a •N=Si2 center near the interface of Si2N2O on Si(001) (0.9 Å into the amorphous Si2N2O from interface 1, total charge +1, reaction: N-H → bare N + H in a nearby bond) was studied in hybrid DFT (HSE06) (remark: one path at one site in one model; an end point may not be fully relaxed; not checked against measurements), where its saddle-point energy vs. neutral passivated site plus a hole at EV of Si equals 2.55 eV.